DFT results

| Formula | Space group | Method | Result |
|---|---|---|---|
| BiY2S | No. 166 | r2SCAN+rVV10 | interband ε2 (0.5 eV) 2.2; interband ε2 (0.75 eV) 13; interband ε2 (1 eV) 12; interband ε2 (1.25 eV) 9.0; interband ε2 (1.5 eV) 14; interband ε2 (2 eV) 7.9 |
| Sn4Pd2La3 | No. 12 | r2SCAN | interband ε2 (3 eV) 12; interband ε2 (5 eV) 9.0 |
| Pb3La4 | No. 220 | r2SCAN | interband ε2 (3 eV) 13; interband ε2 (5 eV) 10 |
| Hf6BSb2 | No. 189 | r2SCAN | interband ε2 (0.5 eV) 38; interband ε2 (0.75 eV) 28; interband ε2 (1 eV) 27; interband ε2 (1.25 eV) 31; interband ε2 (1.5 eV) 34; interband ε2 (2 eV) 24 |
| In6Mg2Sr | No. 71 | r2SCAN | interband ε2 (3 eV) 16; interband ε2 (5 eV) 2.7 |
| GaRh4Mn2Ge | No. 166 | r2SCAN | interband ε2 (3 eV) 11; interband ε2 (5 eV) 9.0 |
| Bi2Pd4Ca3As2 | No. 164 | r2SCAN | interband ε2 (0.5 eV) 12; interband ε2 (0.75 eV) 12; interband ε2 (1 eV) 20; interband ε2 (1.25 eV) 22; interband ε2 (1.5 eV) 28; interband ε2 (2 eV) 27 |
| La4B3C4 | No. 10 | r2SCAN | interband ε2 (0.5 eV) 31; interband ε2 (0.75 eV) 19; interband ε2 (1 eV) 13; interband ε2 (1.25 eV) 13; interband ε2 (1.5 eV) 11; interband ε2 (2 eV) 7.3 |
| Ga6RhLa | No. 123 | r2SCAN | interband ε2 (0.5 eV) 82; interband ε2 (0.75 eV) 59; interband ε2 (1 eV) 37; interband ε2 (1.25 eV) 26; interband ε2 (1.5 eV) 21; interband ε2 (2 eV) 20 |
| AlCu | No. 141 | r2SCAN | interband ε2 (3 eV) 11; interband ε2 (5 eV) 7.2 |
| Ga8PtPd2 | No. 12 | r2SCAN | interband ε2 (0.5 eV) 74; interband ε2 (0.75 eV) 66; interband ε2 (1 eV) 57; interband ε2 (1.25 eV) 52; interband ε2 (1.5 eV) 39; interband ε2 (2 eV) 26 |
| PrOs4B4 | P42/n | r2SCAN | interband ε2 (3 eV) 19; interband ε2 (5 eV) 12 |
| CrW7 | No. 166 | r2SCAN | interband ε2 (0.5 eV) 36; interband ε2 (0.75 eV) 31; interband ε2 (1 eV) 23; interband ε2 (1.25 eV) 22; interband ε2 (1.5 eV) 26; interband ε2 (2 eV) 28 |
| Ga12AgY3 | No. 123 | r2SCAN | interband ε2 (0.5 eV) 86; interband ε2 (0.75 eV) 67; interband ε2 (1 eV) 71; interband ε2 (1.25 eV) 52; interband ε2 (1.5 eV) 48; interband ε2 (2 eV) 34 |
| Al4InAg3Sr2 | No. 115 | r2SCAN | interband ε2 (0.5 eV) 90; interband ε2 (0.75 eV) 39; interband ε2 (1 eV) 21; interband ε2 (1.25 eV) 18; interband ε2 (1.5 eV) 18; interband ε2 (2 eV) 17 |
| Bi5Au2Ca4 | No. 10 | r2SCAN+rVV10 | interband ε2 (3 eV) 8.1; interband ε2 (5 eV) 6.5 |
| LaAg4Al8 | I4/mmm | r2SCAN | interband ε2 (3 eV) 18; interband ε2 (5 eV) 4.7 |
| Al7Cu2LaCa2 | No. 166 | r2SCAN | interband ε2 (0.5 eV) 83; interband ε2 (0.75 eV) 43; interband ε2 (1 eV) 39; interband ε2 (1.25 eV) 37; interband ε2 (1.5 eV) 30; interband ε2 (2 eV) 23 |
| Ga4InCa5 | No. 123 | r2SCAN | interband ε2 (0.5 eV) 12; interband ε2 (0.75 eV) 12; interband ε2 (1 eV) 13; interband ε2 (1.25 eV) 17; interband ε2 (1.5 eV) 20; interband ε2 (2 eV) 11 |
| Sc4SbSe2S | P2/m | r2SCAN | interband ε2 (0.5 eV) 33; interband ε2 (0.75 eV) 9.7; interband ε2 (1 eV) 22; interband ε2 (1.25 eV) 13; interband ε2 (1.5 eV) 8.6; interband ε2 (2 eV) 6.4 |
| Ga4AuRh | No. 74 | r2SCAN | interband ε2 (3 eV) 14; interband ε2 (5 eV) 4.9 |
| SnTmGe | No. 63 | r2SCAN | interband ε2 (0.5 eV) 57; interband ε2 (0.75 eV) 43; interband ε2 (1 eV) 28; interband ε2 (1.25 eV) 23; interband ε2 (1.5 eV) 21; interband ε2 (2 eV) 17 |
| LaPtCuSn2 | P21/m | r2SCAN | interband ε2 (3 eV) 11; interband ε2 (5 eV) 7.8 |
| Ru2Zr3Mg | No. 123 | r2SCAN | interband ε2 (0.5 eV) 46; interband ε2 (0.75 eV) 35; interband ε2 (1 eV) 38; interband ε2 (1.25 eV) 39; interband ε2 (1.5 eV) 42; interband ε2 (2 eV) 25 |
| Ga2CuY2Ge | No. 187 | r2SCAN | interband ε2 (0.5 eV) 28; interband ε2 (0.75 eV) 28; interband ε2 (1 eV) 27; interband ε2 (1.25 eV) 20; interband ε2 (1.5 eV) 17; interband ε2 (2 eV) 13 |
| InPt3Sc4 | No. 123 | r2SCAN | interband ε2 (3 eV) 6.3; interband ε2 (5 eV) 15 |
| PtRhMoNb | No. 47 | r2SCAN | interband ε2 (3 eV) 24; interband ε2 (5 eV) 12 |
| IrMg23La6 | No. 225 | r2SCAN | interband ε2 (3 eV) 10; interband ε2 (5 eV) 3.3 |
| La2Pt4ZnAs3 | P-4m2 | r2SCAN | interband ε2 (3 eV) 12; interband ε2 (5 eV) 8.2 |
| Pt3Ni3Zr2 | No. 47 | r2SCAN | interband ε2 (3 eV) 29; interband ε2 (5 eV) 8.0 |
| Ag3CeBr2Cl6 | No. 12 | r2SCAN+rVV10 | interband ε2 (3 eV) 1.2; interband ε2 (5 eV) 1.6 |
| RhCuSe4 | No. 12 | r2SCAN | interband ε2 (3 eV) 13; interband ε2 (5 eV) 4.8 |